A freestanding sheet of alpha-tin monoxide (P4/nmm) (4 layers) was studied in PBE+D3(BJ), where its valence band maximum below the vacuum level equals 4.22 eV. In experiments on SnO (P4/nmm), the ionisation energy is 4.65 eV (film, p-type, measured in air, photoelectron spectroscopy in air).
HfMo2Si6 (C222) was studied in PET-OMAD-S (machine-learned potential), where its bulk modulus K equals 176 GPa.